Computed values

Formula  Space group  System  Theory  Result
KNaCu6S4  #166  -  r2SCAN+rVV10  εs 9.3
LiPd3H4  #139  -  r2SCAN  V/N 8.3 A^3/atom
La6MgIn  Fm-3m  -  PBEsol  logarithmic average phonon frequency ω_log 6.2 meV; clean-limit London penetration depth 81 nm; superconducting coherence length in the clean limit 31 nm; Fermi-surface variation of the superconducting energy gap Δ 17 %; electron–phonon coupling constant times mean square phonon energy 67 meV²
YGaAlSi  Cmcm  (131) surface  r2SCAN  surface energy γ 0.77 J/m^2
Cu3Au3Ta2Te8  #160  -  HSE06  computed band gap 1.65 eV
ordered Cd0.5Zn0.5Sb  #29  temperature: 300  r2SCAN+rVV10  maximum directional lattice thermal conductivity at 300 K from the Boltzmann transport equation with r2SCAN 0.66 W/m-K; average lattice thermal conductivity κL at 300 K without isotope scattering (Boltzmann transport equation, r2SCAN) 0.58 W/m-K; four-phonon contribution to the total scattering rate of heat-carrying phonons at 300 K (BTE, r2SCAN) 30.2 %; phonon mean free path at 50% cumulative lattice thermal conductivity at 300 K (BTE, r2SCAN) 28.0 nm; lattice thermal conductivity κa at 300 K from r2SCAN BTE calculations 0.61 W/m-K; b-axis lattice thermal conductivity at 300 K from the Boltzmann transport equation with r2SCAN 0.47 W/m-K
BeAl2GeN4  #31  -  evGW0  computed band gap 6.07 eV
MgZnO2  Pna21  -  r2SCAN  lattice thermal conductivity κa at 300 K from r2SCAN BTE calculations 23.78 W/m-K; b-axis lattice thermal conductivity at 300 K from the Boltzmann transport equation with r2SCAN 24.20 W/m-K; κL along c at 300 K (r2SCAN-BTE) 28.24 W/m-K; phonon mean free path at 50% cumulative lattice thermal conductivity at 300 K (BTE, r2SCAN) 159.8 nm; average lattice thermal conductivity κL at 300 K without isotope scattering (Boltzmann transport equation, r2SCAN) 26.87 W/m-K; four-phonon contribution to the total scattering rate of heat-carrying phonons at 300 K (BTE, r2SCAN) 5.5 %
LiGe  #10  -  r2SCAN, from the optical spectrum  conduction-electron plasma energy 6.93 eV
PbSnGe2Te4  #160  temperature: 600, bands: hse06, carriers: electrons, doping: 19  AMSET without the carriers' screening of phonons (r2SCAN's bands fitted to HSE06's, with spin-orbit coupling)  ratio of POP to total scattering rate for electrons in the pristine crystal at T = 600 K 82 %; Fröhlich scattering rate for electrons in the pristine material at 600 K 45.6 per ps; electrical conductivity σ calculated with AMSET for 10¹⁹ cm⁻³ electron doping at 600 K 245 S/cm; Seebeck coefficient calculated with AMSET at 600 K and an electron concentration of 10¹⁹ cm⁻³ -285 μV K⁻¹
lithium tetrafluoroborate  #63  -  HSE06  computed minimum vertical gap between the valence and conduction bands 11.58 eV
NaLiCuAsS4  I-4  -  r2SCAN+rVV10  rigidity modulus 14.8 GPa; Young's modulus 39.6 GPa
BaNi2Ge  P63/mmc  -  r2SCAN  incompressibility 75 GPa
La9BiP6S2  #164  (01-16) surface plane  r2SCAN  surface energy γ 0.64 J/m^2
Fr2CsH3  #63  -  r2SCAN  computed band gap 2.67 eV
CuNi3O4  #65  -  r2SCAN+U  computed band gap 0.50 eV
Mg3Zr2  #139  -  r2SCAN  V/N 22.8 A^3/atom
MnFeCo2  #225  -  r2SCAN  V/N 11.5 A^3/atom
SrMgZnSb2  #156  -  r2SCAN  ρ 4.86 g/cm^3; energy above the convex hull of competing phases 7 meV per atom; cohesive energy Ec 2.78 eV atom⁻¹
Ba3BiRuO6  R-3c  element: O  a learned potential, harmonic, on a structure that the potential relaxed and DFT didn't  MLIP-predicted lowest ω_opt(Γ) (< 0 if imaginary) -71 cm^-1; ML-potential frequency of the top Gamma-point phonon excluding the LO shift 515 cm^-1; MLIP-predicted frequency of the softest cell-doubling mode (negative for an unstable mode) -72 cm^-1; most negative phonon frequency (MLIP, 0 if no imaginary modes) -72 cm^-1; highest phonon wavenumber calculated with a machine-learning force field 519 cm^-1
LiSr6Mg23  #225  -  r2SCAN  incompressibility 29 GPa
Rb2WO3(TeO3)  #215  -  r2SCAN  V/N 16.3 A^3/atom
bismuth monosulfide  #225  -  PBEsol  V/N 25.1 A^3/atom
TlBaLaSi3O9  #2  (010) surface plane  r2SCAN  ionisation energy 5.53 eV
Cd2Ni3O8  #12  -  r2SCAN+U  rigidity modulus 60 GPa; Young's modulus 160 GPa
CsRbGa2O4  #61  -  r2SCAN+rVV10  computed band gap 3.86 eV
AlV7O16  C2/c  -  r2SCAN+U  rigidity modulus 106 GPa; Young's modulus 270 GPa
Al4As2S3  #36  -  HSE06  computed band gap 3.61 eV
LiGaO2  Cm  -  a calculation of effective masses (r2SCAN on HSE06's structure, without spin-orbit coupling)  energy of the lowest opposite-spin conduction state above the conduction band minimum 0.00 eV; energy separation to the next conduction band at the CBM 0.47 eV; minimum energy spacing between the highest and second-highest valence bands near the band edge 0.66 eV; lowest hole effective mass in any crystal direction 0.93 m_e; energy separation between the VBM and the opposite-spin valence band edge 0.00 eV; splitting between the top two valence bands at the VBM 0.78 eV
SrHg4Cd  P-6  (0001) surface  r2SCAN  surface energy γ 0.54 J/m^2
In4Sn(PF6)4Cl2  #5  -  r2SCAN+rVV10  ΔEf -2.51 eV atom⁻¹
Sn4Sb3  #166  -  r2SCAN  degree of current spin polarization (negative when minority-spin dominated) 0.00 %; ħω_p (minimum over directions) 4.12 eV; largest principal plasma frequency 6.11 eV; product of bulk resistivity and electron mean free path 18.2 10⁻¹⁶ Ω m²; ρ0λ along the optimal transport axis 15.3 10⁻¹⁶ Ω m²; product of bulk resistivity and mean free path along the least favourable axis 29.2 10⁻¹⁶ Ω m²